According to r2SCAN meta-GGA, Mg on Ca's site in CaF2 (Fm-3m) (remark: this charge state isn't settled) has a distance from the Mg atom to its nearest neighbour, F (charge +1) of 2.05 Å and a displacement of the Mg atom from the lattice site (charge +1) of 0.31 Å.